Calculated properties

With HSE06, we obtain for the (010) face of TiCo (#62) (8.1 Å film) (remark: doubtful: it includes the strain energy of another functional's geometry) a surface energy of 2.52 J/m².